Computed values

compound; symmetry; system; theory; remark; result
H/Si(001)-(2×1) with ε∥ = +3.0%; -; "reaction H* + H* → H2(g) (recombinative desorption; both atoms leave one Si atom) with both atoms from the first of two neighbouring top atoms that aren't dimerised (SiH-H and SiH-H), 2.51 nm² cell"; rev-vdW-DF2//r2SCAN+rVV10; "not checked against measurements; includes a rearrangement after desorption"; E_des of the gaseous product -0.12 eV
C-type Y2O3; -; O(i)-O(i), in its lowest form at each charge; HSE; "the pair may not be bound; the supercell may bias an open shell's anisotropy; not checked against measurements"; "lowest (most negative or least positive) strain derivative of the formation energy among defect orientations, (001) biaxial tension, charge state +2, Fermi level at the valence band maximum -219 meV/%; (dE_f/dε_∥)_max over orientations, (001) biaxial strain, tension positive, q = +2, EF = E_VBM -159 meV/%; strain derivative of the defect formation energy for uniaxial stress along [110] (tensile strain positive), charge state +2, EF at the VBM, minimum over defect orientations -152 meV/%; strain coefficient of the formation energy (tension positive) for uniaxial loading along [110] with free lateral relaxation, most positive over orientations, charge +2, Fermi level at EV -22 meV/%"
SiO2/Si3N4 interface model 2; -; "Si atom (bonded to 1 O at 1.60 Å and 3 N at 1.71 to 1.76 Å; 1.1 Å into the amorphous Si3N4 from the interface) in a stack"; HSE06 ΔSCF; "atoms' shifts narrowly missed their lab check; one small model of the interface; the frozen core made Si's shifts 12% too large in test molecules"; Si 2p BE shift (reference: mean peak position inside the amorphous Si3N4 film) 0.23 eV
bare bixbyite In2O3(111); -; reaction MoO2Cl2 → MoO2Cl* + Cl* (dissociative adsorption), 1.78 nm² cell; ωB97M-V//r2SCAN+rVV10; not checked against measurements; "E_ads of the unreacted molecule (negative = bound) -1.90 eV; ΔE_rxn from the separated reactants to the product -2.84 eV; energy of the product at the best site found, relative to the separated reactants -3.22 eV"
(010) 180° DW in polar Pca21-phase ZrO2; -; with the tetragonal pattern kept and the polar layers in register, strained across the polar axis by +3% along a and 0% along b; r²SCAN; not checked against measurements; "DW energy 234.3 mJ/m²; energy barrier for collective wall migration by one step (O remains in its cation tetrahedron) 34.2 mJ/m²; ΔP across the wall (O staying in its cation tetrahedron) 86.1 μC cm⁻²"
hydroxylated α-Al2O3(0001) termination with 15.3 μ-OH/nm²; -; "surface O atom (bonded to 2 Al, and to Hf of the adsorbate; level with the adsorbate-free surface's top heavy atom; one of 3 alike) beside the adsorbed product of the step O-H* + (O)2Hf(NEtMe)2* → (O)3Hf(NEtMe)* + HNEtMe (earlier: Hf(NEtMe)4 binds at O-H and loses NEtMe as HNEtMe, then the grafted group loses NEtMe as HNEtMe to another O-H), coverage 0.73 per nm²"; r2SCAN ΔSCF on r2SCAN+rVV10 geometries; "its lab check passed, but had no case like this; the product may have lower forms"; "O 1s core-electron binding energy (CEBE) from the adsorbate-free substrate's vacuum level on a scale anchored to one measured line 534.21 eV; O 1s core-level shift with respect to the substrate line -0.03 eV; initial-state part of BE(O 1s) − BE(substrate O 1s) 0.04 eV; O 1s final-state shift vs. the substrate line -0.07 eV"
the reaction Ir(acac)2* + H* → Ir(acac)* + Hacac* on Al/Ir-terminated IrAl(110); -; Hacac: acetylacetone (enol), acac: acetylacetonate; optB88-vdW//rev-vdW-DF2; "the same calculation in rev-vdW-DF2 missed its lab check; the barrier may be far too high, as the path may not begin at the reactant's lowest pose; DFT didn't follow the whole path"; Ea relative to separately adsorbed reactants 2.32 eV
tetragonal (P42/nmc) Hf0.5Zr0.5O2 with Ba on 3.12% of the cation sites and compensating vacancies on 1.56% of the O sites; -; clamped to the polar phase's (111) plane at +1% biaxial strain, in its own lowest orientation, one quasi-random Zr16Hf15BaO63 cell; HSE06 on r2SCAN+rVV10 geometries; "not checked against measurements; the tetragonal cell is distorted, and is tetragonal only on average"; calculated band gap (counting any defect levels) 5.38 eV
the reaction W(N(CH3)2)* → W(CH3NCH2)* + H* on Si-terminated tetragonal WSi2(112); -; -; r2SCAN+rVV10//rev-vdW-DF2; this method puts whole depositions too far uphill; ΔE_rxn (species adsorbed separately) -0.19 eV
2×1-reconstructed clean Si(001); -; "reaction Ge2H6(g) → Ge2H5* + H* (dissociative adsorption; Ge2H5 goes to the Ge atom and H to the Si atom) at neighbouring atoms of two dimers in one row (bare Si and bare Ge), 2.36 nm² cell"; HSE06-D3(BJ)//r2SCAN+rVV10; not checked against measurements; "E_ads of the unreacted molecule (negative = bound) -0.89 eV; ΔE_rxn from the separated reactants to the product -2.22 eV"
the gas-phase dissociative electron attachment e⁻ + TaCl(OEt) → TaCl + OEt⁻; -; -; B2GP-PLYP-D3(BJ)//ωB97X-D3(BJ); "not checked against measurements; a ground state's spin is unsure; spin-contaminated"; 0 K thermochemical threshold energy 3.99 eV
β-Si3N4; #176; C(i), in its lowest form at each charge; HSE; not checked against measurements; "V_rel (q = -1, EF = VBM) 4.7 Å^3; relaxation volume (charge state -1, electron reservoir at the CBM) 2.5 Å^3"
bilayer PtS2 with parallel AbC AbC stacking; -; sites lettered from the bottom, anions in capitals; LDA; not checked against measurements; "spacing of the atomic planes bounding the van der Waals gap 2.206 Å; rigid-layer shear (C) mode frequency 41.9 cm^-1; interlayer breathing mode frequency in the rigid-layer approximation 39.0 cm^-1"
the reaction Mo(C6H6)2* → Mo(cyclo[CCHCHCHCHCH])(C6H6)* + H* on Mo(110) precovered with 4.6 NH per nm²; -; 1.75 nm² cell; harmonic transition-state theory on rev-vdW-DF2; "this method missed its lab check on clean surfaces' barriers; may be too fast, as any rise to the separated fragments isn't counted"; "log₁₀ of the forward rate constant kf (s⁻¹) at 200 °C 5.3; log₁₀ of the forward rate constant kf (s⁻¹) at 300 °C 6.7; log₁₀ of the forward rate constant kf (s⁻¹) at 400 °C 7.7"
monoclinic ZrO2 of space group P21/c doped with Y at a 12.5% cation-site fraction and F at a 6.25% anion-site fraction; -; stress-free, one quasi-random Zr28Y4O60F4 cell; GGA-PBEsol; -; "mean static dielectric constant at fixed strain 19.4; lowest eigenvalue of the clamped static dielectric tensor 16.7; ε2^S (static, ε1^S ≤ ε2^S ≤ ε3^S, principal values) 20.4; highest principal component of the static clamped-strain permittivity 21.3"
gaseous SiH2Cl; -; name: chlorosilyl radical; PBE0-D3(BJ)//ωB97X-D3(BJ); not checked against measurements; "IE_v 8.91 eV; vertical EA 1.05 eV; anion VDE 2.38 eV"